DFT results

CMoN2Ti2 (I4/mmm) by PET-OMAD-S (machine-learned potential) => elastic constant C44 118.9 GPa, Poisson's ratio (Hill average) 0.253, longitudinal speed of sound in a polycrystal 8.401 km/s, transverse speed of sound in a polycrystal 4.831 km/s, elastic Debye temperature 750.3 K
Ca2PdZn3 (R-3m) by MACE-MPA-0 (machine-learned potential) => elastic constant C44 27.91 GPa, Poisson's ratio (Hill average) 0.303, longitudinal speed of sound in a polycrystal 4.046 km/s, transverse speed of sound in a polycrystal 2.151 km/s, elastic Debye temperature 265.0 K
AgNi2Y3 (P4/mmm) by PET-OMat-S (machine-learned potential) => elastic constant C44 29.77 GPa, Poisson's ratio (Hill average) 0.321, longitudinal speed of sound in a polycrystal 4.244 km/s, transverse speed of sound in a polycrystal 2.180 km/s, elastic Debye temperature 264.2 K
Hf3N4Zr (I4/mmm) by PET-MAD-S 1.6 (machine-learned potential) => elastic constant C44 88.61 GPa, Poisson's ratio (Hill average) 0.259, longitudinal speed of sound in a polycrystal 5.739 km/s, transverse speed of sound in a polycrystal 3.274 km/s, elastic Debye temperature 476.3 K
CCuIrY2 (P4/mmm) by PET-OMat-S (machine-learned potential) => elastic constant C44 35.46 GPa, Poisson's ratio (Hill average) 0.287, longitudinal speed of sound in a polycrystal 4.962 km/s, transverse speed of sound in a polycrystal 2.713 km/s, elastic Debye temperature 338.1 K
AlAs2In3Sb2 (P3m1) by GAM => elastic constant C44 18.89 GPa, Poisson's ratio (Hill average) 0.254, Vickers hardness (empirical estimate) 3.286 GPa, longitudinal speed of sound in a polycrystal 3.693 km/s, transverse speed of sound in a polycrystal 2.122 km/s, elastic Debye temperature 219.1 K
STe4Zn5 (I-4m2) by PET-OMAD-S (machine-learned potential) => elastic constant C44 33.37 GPa, Poisson's ratio (Hill average) 0.294, longitudinal speed of sound in a polycrystal 3.944 km/s, transverse speed of sound in a polycrystal 2.131 km/s, elastic Debye temperature 238.8 K
Cr2MnZr (F-43m) by PBEsol => elastic constant C44 44.82 GPa, Poisson's ratio (Hill average) 0.344, longitudinal speed of sound in a polycrystal 6.199 km/s, transverse speed of sound in a polycrystal 3.020 km/s, elastic Debye temperature 428.2 K
C3W2Zr2 (R-3m) by PET-OMat-S (machine-learned potential) => elastic constant C44 68.79 GPa, Poisson's ratio (Hill average) 0.309, longitudinal speed of sound in a polycrystal 6.001 km/s, transverse speed of sound in a polycrystal 3.152 km/s, elastic Debye temperature 448.1 K
Br2FrNa2ORb (I4mm) by LDA => elastic constant C44 0.58 GPa, highest zone-centre vibration of the computed cell 310.6 cm⁻¹, Poisson's ratio (Hill average) 0.356
InO6SbTe (P312) by PBEsol => elastic constant C44 12.90 GPa, Poisson's ratio (Hill average) 0.315, longitudinal speed of sound in a polycrystal 4.067 km/s, transverse speed of sound in a polycrystal 2.112 km/s, elastic Debye temperature 279.3 K, hole mass (harmonic mean over directions) 0.701 m_e
Al3NiTa2 (R-3m) by EAM (force field) (remark: doubtful: it relaxed to a cell whose proportions differ from the given one's by over 8%) => elastic constant C44 33.62 GPa, Poisson's ratio (Hill average) 0.366, longitudinal speed of sound in a polycrystal 4.444 km/s, transverse speed of sound in a polycrystal 2.041 km/s, elastic Debye temperature 272.0 K